DFT results

crystal	symmetry	functional	result
Na2RhTeO6	R3	r²SCAN	modulus of the Rh atomic spin moment with SO coupling 0.49 Bohr magnetons
Li4MnNb2WO12	P1	r2SCAN+U	modulus of the Mn atomic spin moment with SO coupling 2.60 Bohr magnetons